Simulation summary

* diamond-cubic Ge (space group Fd-3m), Te_Ge center, neutral: hybrid DFT (HSE06) (remark: from a small supercell, whose images affect the defect strongly; the force constants are rough) radial force constant kr between Te and each of its 4 nearest Ge neighbours 3.9 eV/Å²